Relaxed structures from a DFT study of Mg on Si's site at the perfect screw dislocation in Si (Fd-3m)

They can include metastable forms and reference structures, such as a clean host or a free molecule. Learned potentials proposed many of the starting structures, and made any amorphous part.

The defect in the dipole's cell (MgSi575), relaxed in r2SCAN:
576
Lattice="20.3435 -18.8596 1.9249 19.8426 18.8596 -1.9245 0 0 15.3992" pbc="T T T"
Si 28.894 9.821 -0.97
Si 26.66 9.081 -0.753
Si 13.285 8.966 -0.681
Si 24.429 5.971 -0.577
Si 13.281 6.611 -0.62
Si 15.506 9.773 -0.55
Si 24.413 13.006 -0.583
Si 17.765 5.876 -0.462
Si 19.984 6.682 -0.458
Si 19.975 9.038 -0.499
Si 22.198 9.84 -0.545
Si 15.504 12.131 -0.516
Si 22.19 12.199 -0.49
Si 17.723 12.932 -0.447
Si 17.793 3.523 -0.321
Si 17.702 15.288 -0.316
Si 19.914 16.101 -0.297
Si 19.854 18.454 -0.05
Si 15.733 0.365 -0.024
Si 39.066 0.386 0.004
Si 13.57 -0.45 0.053
Si 5.597 0.44 0.08
Si 28.835 0.57 0.126
Si 24.651 -3.481 0.425
Si 13.504 -2.809 0.364
Si 5.487 2.785 0.361
Si 34.527 3.475 0.373
Si 32.308 2.658 0.487
Si 11.319 -3.698 0.643
Si 26.853 -2.629 0.602
Si 7.718 3.51 0.613
Si 11.307 -6.017 0.715
Si 7.712 5.886 0.713
Si 30.029 6.683 0.828
Si 29.135 -9.007 0.95
Si 29.128 -6.63 0.89
Si 30.027 9.038 0.906
Si 9.056 -6.681 1.035
Si 9.924 9.023 0.987
Si 27.778 6.012 1.135
Si 9.925 6.657 1.06
Si 31.357 -5.892 1.196
Si 27.772 3.698 1.182
Si 12.161 9.765 1.199
Si 25.548 9.845 1.226
Si 31.344 -3.519 1.288
Si 14.411 5.845 1.35
Si 25.546 12.21 1.292
Si 6.763 -2.665 1.375
Si 12.205 2.679 1.355
Si 25.549 2.894 1.429
Si 16.634 6.645 1.439
Si 23.329 6.699 1.391
Si 16.627 9.002 1.391
Si 23.322 9.058 1.364
Si 18.848 9.804 1.427
Si 14.38 12.915 1.397
Si 4.545 -3.489 1.495
Si 33.579 -2.798 1.536
Si 14.426 3.487 1.495
Si 21.106 5.903 1.474
Si 18.839 12.16 1.472
Si 21.058 12.965 1.459
Si 10.286 -0.549 1.605
Si 18.917 2.735 1.637
Si 21.128 3.547 1.606
Si 21.03 15.319 1.6
Si 33.48 -0.452 1.792
Si 25.487 0.608 1.761
Si 23.378 -0.346 1.915
Si 2.199 0.415 1.903
Si 12.404 0.355 1.887
Si 18.984 0.385 1.907
Si 35.703 0.361 1.899
Si 16.779 -0.43 1.959
Si 6.677 -0.34 2.027
Si 19.16 -16.121 2.175
Si 21.371 -15.305 2.201
Si 21.302 -3.521 2.233
Si 16.831 -2.782 2.194
Si 21.351 -12.949 2.335
Si 19.094 -6.692 2.347
Si 14.62 -3.586 2.294
Si 23.52 -2.694 2.292
Si 35.654 2.705 2.251
Si 4.362 3.575 2.287
Si 16.886 -12.215 2.368
Si 23.569 -12.143 2.415
Si 16.879 -9.856 2.423
Si 19.101 -9.051 2.386
Si 14.633 -5.94 2.422
Si 21.314 -5.881 2.365
Si 14.664 -13.019 2.452
Si 23.568 -9.783 2.453
Si 25.79 -6.607 2.543
Si 10.153 -2.773 2.512
Si 29.065 0.598 2.515
Si 31.176 3.518 2.524
Si 12.419 -9.083 2.615
Si 25.787 -8.97 2.598
Si 12.418 -6.736 2.627
Si 27.996 -3.371 2.706
Si 8.814 2.868 2.659
Si 31.175 5.872 2.679
Si 28.006 -5.787 2.76
Si 8.71 0.562 2.933
Si 28.894 9.825 2.888
Si 7.934 -5.868 3.028
Si 28.948 2.853 2.993
Si 32.506 -6.742 3.118
Si 11.059 5.851 3.051
Si 26.669 6.701 3.128
Si 26.666 9.062 3.127
Si 7.946 -3.499 3.151
Si 30.259 -2.76 3.244
Si 11.062 3.484 3.188
Si 13.285 6.635 3.234
Si 13.278 8.998 3.172
Si 24.448 5.914 3.316
Si 19.972 9.031 3.35
Si 15.505 9.781 3.3
Si 22.194 9.832 3.303
Si 15.498 12.138 3.332
Si 24.409 12.995 3.256
Si 34.713 -3.588 3.449
Si 24.467 3.549 3.426
Si 17.758 5.868 3.386
Si 19.979 6.674 3.39
Si 22.188 12.191 3.356
Si 17.717 12.94 3.405
Si 36.926 -2.784 3.549
Si 3.395 -2.72 3.478
Si 15.565 2.698 3.477
Si 17.781 3.512 3.524
Si 17.695 15.297 3.537
Mg 26.98 -0.387 3.597
Si 22.247 2.763 3.552
Si 19.906 16.106 3.559
Si 3.243 -0.38 3.818
Si 36.876 -0.43 3.776
Si 15.603 0.356 3.833
Si 22.288 0.412 3.824
Si 39.083 0.382 3.829
Si 19.835 18.457 3.824
Si 13.379 -0.458 3.935
Si 20.099 -0.404 3.86
Si 5.407 0.436 3.898
Si 32.545 0.358 3.852
Si 22.496 -16.094 4.1
Si 18.03 -15.347 4.132
Si 17.95 -3.568 4.134
Si 20.16 -2.755 4.12
Si 30.422 -0.528 4.059
Si 13.489 -2.803 4.213
Si 5.473 2.795 4.213
Si 34.519 3.489 4.238
Si 18.006 -12.99 4.273
Si 24.689 -12.93 4.342
Si 20.226 -12.184 4.269
Si 20.216 -9.828 4.314
Si 15.757 -6.721 4.335
Si 22.425 -6.67 4.319
Si 17.974 -5.922 4.265
Si 24.625 -3.508 4.305
Si 13.556 -12.224 4.423
Si 15.763 -9.076 4.364
Si 22.438 -9.027 4.364
Si 24.645 -5.872 4.433
Si 32.297 2.682 4.363
Si 26.912 -12.147 4.516
Si 13.547 -9.876 4.494
Si 26.912 -9.79 4.535
Si 11.257 -3.527 4.458
Si 7.658 3.685 4.499
Si 11.265 -5.902 4.552
Si 7.671 6.004 4.578
Si 29.144 -6.669 4.724
Si 26.839 -2.797 4.659
Si 30.018 6.637 4.667
Si 29.139 -9.033 4.782
Si 9.93 9.028 4.838
Si 30.015 9.003 4.751
Si 9.05 -6.67 4.895
Si 9.923 6.669 4.904
Si 31.402 -6.016 5.032
Si 27.805 5.833 4.992
Si 31.423 -3.698 5.099
Si 27.83 3.435 5.057
Si 12.161 9.775 5.076
Si 25.534 9.864 5.071
Si 25.531 12.219 5.144
Si 6.772 -2.697 5.196
Si 12.214 2.65 5.232
Si 14.409 5.832 5.197
Si 23.32 6.695 5.238
Si 16.626 8.999 5.238
Si 23.317 9.057 5.212
Si 4.551 -3.506 5.333
Si 25.617 2.631 5.298
Si 14.434 3.47 5.348
Si 21.099 5.901 5.323
Si 16.632 6.64 5.288
Si 18.849 9.804 5.275
Si 18.843 12.162 5.318
Si 14.385 12.914 5.256
Si 21.064 12.968 5.305
Si 33.606 -2.81 5.383
Si 21.04 15.326 5.446
Si 8.69 0.532 5.454
Si 18.906 2.734 5.483
Si 21.119 3.545 5.453
Si 33.687 -0.453 5.69
Si 6.571 -0.373 5.732
Si 18.965 0.382 5.734
Si 16.776 -0.436 5.761
Si 23.374 -0.423 5.792
Si 25.588 0.248 5.776
Si 2.198 0.413 5.802
Si 35.846 0.362 5.768
Si 12.299 0.324 5.881
Si 19.165 -16.127 6.019
Si 21.376 -15.318 6.046
Si 16.822 -2.787 6.034
Si 14.611 -3.595 6.139
Si 21.254 -3.556 6.089
Si 35.676 2.702 6.095
Si 4.358 3.57 6.144
Si 21.352 -12.962 6.183
Si 16.884 -12.215 6.223
Si 19.094 -9.059 6.24
Si 19.079 -6.706 6.203
Si 21.296 -5.907 6.221
Si 23.46 -2.76 6.163
Si 14.663 -13.015 6.314
Si 23.571 -12.162 6.266
Si 16.874 -9.859 6.276
Si 23.561 -9.807 6.303
Si 14.628 -5.95 6.263
Si 12.404 -9.095 6.438
Si 25.788 -9.032 6.444
Si 12.404 -6.736 6.429
Si 25.78 -6.672 6.393
Si 8.822 2.754 6.366
Si 31.124 3.473 6.411
Si 10.162 -2.883 6.504
Si 31.134 5.843 6.536
Si 28.02 -5.95 6.626
Si 28.044 -3.607 6.552
Si 30.348 -0.574 6.615
Si 28.889 9.806 6.729
Si 10.265 -0.578 6.782
Si 7.917 -5.865 6.886
Si 30.277 -2.883 6.942
Si 11.042 5.847 6.896
Si 26.661 6.693 6.919
Si 26.658 9.05 6.942
Si 32.507 -6.731 7.014
Si 7.915 -3.499 7.03
Si 28.913 2.737 7.037
Si 11.029 3.479 7.01
Si 13.285 8.964 7.017
Si 24.455 5.868 7.123
Si 13.28 6.609 7.078
Si 15.504 9.772 7.149
Si 24.412 13.006 7.114
Si 24.476 3.484 7.235
Si 17.763 5.875 7.237
Si 19.982 6.679 7.241
Si 19.973 9.036 7.2
Si 22.197 9.838 7.151
Si 15.504 12.129 7.183
Si 22.19 12.199 7.208
Si 34.716 -3.592 7.306
Si 3.414 -2.722 7.319
Si 15.58 2.705 7.335
Si 17.723 12.933 7.253
Si 36.925 -2.784 7.411
Si 22.242 2.742 7.385
Si 17.79 3.521 7.378
Si 17.704 15.288 7.385
Si 19.914 16.105 7.404
Si 32.388 0.318 7.541
Si 3.373 -0.378 7.676
Si 20.046 -0.416 7.704
Si 36.89 -0.434 7.678
Si 15.732 0.363 7.675
Si 22.242 0.394 7.672
Si 39.074 0.386 7.706
Si 19.858 18.457 7.652
Si 13.568 -0.452 7.752
Si 26.664 -0.427 7.77
Si 5.597 0.439 7.78
Si 22.489 -16.093 7.961
Si 18.043 -15.339 7.978
Si 17.927 -3.573 7.987
Si 20.134 -2.765 7.975
Si 28.778 0.519 7.965
Si 18.014 -12.986 8.121
Si 20.232 -12.183 8.116
Si 17.956 -5.928 8.117
Si 24.636 -3.524 8.137
Si 13.501 -2.811 8.064
Si 5.487 2.784 8.062
Si 34.526 3.469 8.076
Si 24.689 -12.934 8.203
Si 20.22 -9.828 8.163
Si 15.747 -9.086 8.216
Si 22.44 -9.028 8.213
Si 15.738 -6.729 8.188
Si 22.429 -6.673 8.169
Si 32.308 2.644 8.189
Si 13.523 -12.234 8.277
Si 13.52 -9.87 8.343
Si 24.652 -5.88 8.275
Si 11.316 -3.703 8.343
Si 26.867 -2.737 8.335
Si 7.719 3.506 8.314
Si 26.905 -12.137 8.417
Si 26.909 -9.789 8.419
Si 11.304 -6.023 8.415
Si 7.712 5.88 8.416
Si 30.015 6.665 8.527
Si 29.158 -6.713 8.601
Si 30.02 9.025 8.607
Si 29.151 -9.066 8.653
Si 9.052 -6.693 8.734
Si 9.931 9.003 8.703
Si 27.764 5.993 8.842
Si 9.928 6.643 8.768
Si 31.368 -5.911 8.895
Si 27.753 3.673 8.903
Si 12.165 9.757 8.901
Si 25.548 9.839 8.914
Si 31.368 -3.535 8.981
Si 14.409 5.845 9.05
Si 23.325 9.041 9.046
Si 25.545 12.206 8.985
Si 6.762 -2.665 9.075
Si 12.202 2.681 9.056
Si 16.631 6.646 9.138
Si 23.335 6.673 9.066
Si 16.625 9.002 9.09
Si 18.846 9.805 9.126
Si 14.383 12.912 9.098
Si 4.544 -3.489 9.194
Si 33.594 -2.804 9.233
Si 25.572 2.772 9.2
Si 14.424 3.487 9.194
Si 21.108 5.894 9.167
Si 18.838 12.16 9.172
Si 21.055 12.969 9.154
Si 10.284 -0.55 9.303
Si 18.916 2.731 9.333
Si 21.131 3.537 9.301
Si 21.029 15.322 9.3
Si 33.483 -0.456 9.487
Si 23.331 -0.396 9.635
Si 2.203 0.416 9.605
Si 12.402 0.356 9.586
Si 18.969 0.382 9.62
Si 25.496 0.421 9.578
Si 35.708 0.36 9.596
Si 16.767 -0.434 9.664
Si 6.677 -0.34 9.728
Si 19.161 -16.122 9.874
Si 21.371 -15.307 9.901
Si 21.271 -3.546 9.93
Si 16.822 -2.786 9.898
Si 21.349 -12.952 10.036
Si 19.083 -6.705 10.049
Si 14.612 -3.59 9.996
Si 23.483 -2.735 9.992
Si 35.661 2.704 9.95
Si 4.362 3.574 9.988
Si 16.881 -12.222 10.069
Si 23.567 -12.151 10.116
Si 16.872 -9.864 10.124
Si 19.094 -9.061 10.087
Si 14.627 -5.945 10.124
Si 21.301 -5.9 10.067
Si 14.657 -13.028 10.153
Si 23.565 -9.795 10.154
Si 25.79 -6.637 10.244
Si 10.153 -2.774 10.21
Si 31.159 3.481 10.23
Si 12.411 -9.092 10.315
Si 25.784 -8.991 10.298
Si 12.413 -6.744 10.328
Si 28.029 -5.882 10.448
Si 28.045 -3.517 10.355
Si 8.814 2.867 10.361
Si 31.154 5.847 10.377
Si 28.808 0.553 10.49
Si 8.71 0.56 10.634
Si 28.893 9.83 10.586
Si 7.933 -5.87 10.725
Si 28.911 2.863 10.743
Si 32.513 -6.751 10.82
Si 7.945 -3.501 10.849
Si 11.059 5.85 10.761
Si 26.661 6.721 10.823
Si 26.662 9.076 10.822
Si 30.265 -2.79 10.923
Si 11.062 3.483 10.893
Si 13.285 6.634 10.937
Si 13.278 8.997 10.876
Si 24.441 5.928 11.001
Si 19.973 9.03 11.044
Si 15.505 9.781 11.002
Si 22.194 9.834 10.984
Si 15.497 12.137 11.036
Si 22.188 12.192 11.045
Si 24.41 12.995 10.951
Si 24.455 3.573 11.12
Si 17.758 5.868 11.082
Si 19.979 6.673 11.083
Si 17.717 12.94 11.106
Si 34.716 -3.592 11.153
Si 3.395 -2.719 11.177
Si 15.563 2.698 11.175
Si 17.78 3.512 11.221
Si 17.693 15.296 11.24
Si 36.927 -2.785 11.25
Si 22.246 2.763 11.251
Si 19.905 16.106 11.26
Si 26.781 -0.342 11.429
Si 3.244 -0.379 11.519
Si 36.879 -0.431 11.474
Si 15.596 0.357 11.537
Si 22.285 0.414 11.543
Si 32.519 0.359 11.53
Si 39.086 0.384 11.528
Si 19.834 18.457 11.525
Si 13.373 -0.458 11.635
Si 20.096 -0.405 11.566
Si 5.408 0.437 11.6
Si 22.497 -16.094 11.8
Si 18.035 -15.345 11.832
Si 17.948 -3.57 11.836
Si 20.158 -2.755 11.823
Si 30.406 -0.563 11.785
Si 13.487 -2.802 11.915
Si 5.474 2.795 11.914
Si 34.527 3.49 11.935
Si 18.009 -12.988 11.973
Si 24.689 -12.932 12.044
Si 20.229 -12.18 11.97
Si 20.221 -9.823 12.015
Si 15.753 -6.726 12.036
Si 22.438 -6.658 12.016
Si 17.971 -5.925 11.966
Si 24.641 -3.487 11.977
Si 13.541 -12.242 12.124
Si 15.757 -9.083 12.064
Si 22.443 -9.017 12.063
Si 24.661 -5.85 12.122
Si 26.859 -2.66 12.119
Si 32.308 2.684 12.063
Si 26.912 -12.151 12.219
Si 13.538 -9.888 12.194
Si 26.912 -9.796 12.24
Si 11.257 -3.525 12.159
Si 7.659 3.686 12.201
Si 11.264 -5.9 12.251
Si 7.671 6.006 12.281
Si 29.147 -6.684 12.437
Si 30.024 6.66 12.367
Si 30.022 9.021 12.45
Si 29.14 -9.043 12.493
Si 9.05 -6.667 12.593
Si 9.92 6.676 12.613
Si 9.925 9.039 12.552
Si 31.404 -6.025 12.731
Si 27.804 5.903 12.697
Si 31.415 -3.708 12.802
Si 27.808 3.536 12.77
Si 12.159 9.778 12.779
Si 25.532 9.875 12.768
Si 25.532 12.227 12.842
Si 6.773 -2.697 12.894
Si 12.216 2.649 12.934
Si 14.412 5.833 12.898
Si 23.306 6.733 12.917
Si 16.629 8.999 12.938
Si 23.309 9.081 12.899
Si 4.552 -3.506 13.03
Si 25.583 2.795 13.045
Si 14.435 3.471 13.049
Si 21.097 5.908 13.019
Si 16.635 6.64 12.988
Si 18.852 9.803 12.973
Si 18.844 12.161 13.017
Si 14.38 12.916 12.959
Si 21.067 12.964 13.002
Si 33.598 -2.81 13.081
Si 21.042 15.323 13.144
Si 8.69 0.532 13.155
Si 18.905 2.738 13.179
Si 21.116 3.552 13.151
Si 6.572 -0.373 13.432
Si 33.67 -0.449 13.377
Si 18.961 0.387 13.434
Si 25.694 0.454 13.358
Si 16.774 -0.434 13.461
Si 23.468 -0.365 13.469
Si 2.198 0.414 13.503
Si 35.836 0.363 13.458
Si 12.299 0.325 13.583
Si 19.168 -16.125 13.719
Si 21.379 -15.314 13.747
Si 16.827 -2.783 13.737
Si 14.616 -3.591 13.84
Si 21.291 -3.525 13.78
Si 23.505 -2.705 13.84
Si 35.679 2.704 13.794
Si 4.359 3.575 13.844
Si 21.356 -12.957 13.883
Si 16.887 -12.209 13.921
Si 19.101 -9.048 13.939
Si 19.095 -6.691 13.901
Si 21.315 -5.882 13.917
Si 14.666 -13.012 14.013
Si 23.574 -12.152 13.965
Si 16.88 -9.852 13.975
Si 23.567 -9.795 14.002
Si 14.631 -5.945 13.963
Si 12.409 -9.085 14.137
Si 25.793 -9.01 14.141
Si 12.408 -6.728 14.128
Si 25.788 -6.647 14.086
Si 8.823 2.754 14.066
Si 31.145 3.502 14.099
Si 28.002 -3.478 14.176
Si 10.163 -2.881 14.204
Si 31.147 5.866 14.233
Si 28.007 -5.849 14.286
Si 30.393 -0.582 14.266
Si 10.266 -0.576 14.485
Si 7.918 -5.861 14.585
Si 30.26 -2.874 14.637
Si 11.043 5.848 14.596
Si 26.658 6.737 14.629
Si 32.501 -6.728 14.72
Si 7.916 -3.496 14.729
Si 28.931 2.796 14.692
Si 11.03 3.479 14.711
Si 24.428 3.637 14.925
Si 34.705 -3.59 15.009
Si 3.416 -2.723 15.018
Si 15.582 2.707 15.035
Si 36.917 -2.784 15.112
Si 22.239 2.772 15.089
Si 32.396 0.33 15.243
Si 22.285 0.418 15.343
Si 3.373 -0.378 15.376
Si 20.078 -0.397 15.386
Si 36.877 -0.433 15.374
Si 26.68 -0.308 15.407
Si 22.491 -16.091 15.661
Si 18.045 -15.337 15.677
Si 17.951 -3.559 15.685
Si 20.164 -2.745 15.67
Si 18.018 -12.982 15.82
Si 20.235 -12.175 15.815
Si 17.969 -5.916 15.814
Si 24.692 -12.927 15.902
Si 20.227 -9.819 15.862
Si 15.756 -9.075 15.914
Si 22.447 -9.011 15.91
Si 15.749 -6.719 15.886
Si 22.444 -6.653 15.866
Si 13.534 -12.219 15.975
Si 13.529 -9.857 16.041
Si 24.665 -5.843 15.966
Si 26.906 -12.124 16.117
Si 26.908 -9.771 16.116
